According to GGA-PBEsol, a F(i)^0 center in F4MnNi (space group Cmmm) (24-atom cell) has a maximum host-atom displacement of 0.705 angstrom.